{"compound": "Mg2CuInS4", "space_group": "I-42m, no. 121", "system": "(100) surface plane, 11.2 Å film", "method": "DFT-PBEsol", "surface energy per unit area [J/m^2]": 1.1}
{"compound": "Nb5Bi", "space_group": "Cmmm, no. 65", "system": "(100) surface plane, 9.2 Å film", "method": "DFT (r2SCAN)", "avg. NN distance r_NN [Å]": 2.827, "slab thickness between the outermost nuclei [Å]": 7.540, "shortest interatomic distance [Å]": 2.762}
{"compound": "Mn3Ni", "space_group": "Fmmm, no. 69", "system": "substitutional Al on the Ni site (AlNi), 1 in 8", "method": "DFT (r2SCAN)", "remark": "doubtful", "density of states within about 0.4 eV of the Fermi energy [states/eV per atom]": 0.624, "degree of spin polarisation around E_F [%]": -29.91, "total spin moment per cell [Bohr magnetons]": 62.29, "largest local magnetic moment (spin contribution) [Bohr magnetons]": 3.781}
{"compound": "Pt2SnSi2", "space_group": "P63/mmc, no. 194", "system": "substitutional Ga on the Sn site (GaSn), 1 in 8", "method": "DFT (r2SCAN)", "density of states within about 0.4 eV of the Fermi energy [states/eV per atom]": 0.280}
{"compound": "Pt5Pd3", "space_group": "P4/mmm, no. 123", "system": "(110) surface plane, 3.9 Å film", "method": "DFT (r2SCAN)", "remark": "doubtful", "density of states within about 0.2 eV of the Fermi energy [states/eV per atom]": 1.717}
{"compound": "Mg9In2Sn", "space_group": "P4/mmm, no. 123", "system": "neutral missing Mg atom (VMg) (site 4 of 4), 24-atom cell, from the pure elements", "method": "MACE-MPA-0 (machine-learned potential)", "energy of formation [eV]": 0.6}
{"compound": "PdS", "space_group": "P63/mmc, no. 194", "system": "(11-20) surface plane, 7.2 Å film", "method": "BLYP", "density of states within about 0.2 eV of the Fermi energy [states/eV per atom]": 0.565}
{"compound": "Ga4Al2AsSb5", "space_group": "P1, no. 1", "system": "neutral missing Ga atom (VGa) (site 2 of 4), 36-atom cell, from the pure elements", "method": "DFT-PBEsol", "remark": "doubtful", "energy of formation [eV]": 2.2}
{"compound": "As2Te5", "space_group": "C2/m, no. 12", "system": "neutral missing As atom (VAs), 35-atom cell, As-rich", "method": "vdW-DF", "remark": "doubtful: it includes the strain energy of another functional's geometry", "energy of formation [eV]": 0.2}
{"compound": "Li3Tl2Br5", "space_group": "C2/m", "system": "(010) surface, 6.3 Å film", "method": "hybrid DFT (HSE06)", "surface energy per unit area [J/m^2]": 0.2}
{"compound": "Hf4Zr2C3N3", "space_group": "Pmm2, no. 25", "system": "neutral missing Hf atom (VHf) (site 4 of 4), 24-atom cell, from the pure elements", "method": "DFT (r2SCAN)", "energy of formation [eV]": 4.8}
{"compound": "Hf6PtBi", "space_group": "Pm-3", "system": "neutral Pt vacancy, 32-atom cell, from the pure elements", "method": "rev-vdW-DF2", "remark": "doubtful: it includes the strain energy of another functional's geometry", "energy of formation [eV]": 5.5}
{"compound": "Ti2TaFe", "space_group": "P4/mmm, no. 123", "method": "r²SCAN+rVV10", "density of states within about 0.2 eV of the Fermi energy [states/eV per atom]": 0.740, "mean Fermi speed [10⁵ m/s]": 3.608}
{"compound": "HfIrCoAl", "space_group": "F-43m, no. 216", "system": "(110) surface plane, 6.5 Å film", "method": "hybrid DFT (HSE06)", "density of states within about 0.2 eV of the Fermi energy [states/eV per atom]": 0.301, "degree of spin polarisation around E_F [%]": 3.28, "largest local magnetic moment (spin contribution) [Bohr magnetons]": 1.692}
{"compound": "ZrTi4Fe5", "space_group": "P4/mmm, no. 123", "system": "(110) surface plane, 8.4 Å film", "method": "DFT (r2SCAN)", "remark": "doubtful: the cells may be in different spin or electronic states, so their differences needn't come from the stated change", "E_vac − E_F [eV]": 4.4}
{"compound": "Mo2Si3C5", "space_group": "Cm", "system": "neutral Mo vacancy, 30-atom cell, from the pure elements", "method": "GAM", "remark": "doubtful: it includes the strain energy of another functional's geometry", "energy of formation [eV]": 1.1}